LAK on r2SCAN geometries predicts that an O atom (bonded to 2 Ga and 2 Zn at 1.87 to 2.13 Å) in a-InGaZnO4 cooled at a rate of 3 × 10¹² K/s (defect-free, quenched sample 2) (remark: such values missed their lab check; a learned potential made the glass) has a ¹⁷O quadrupole coupling constant (C_Q) of -2.81 MHz.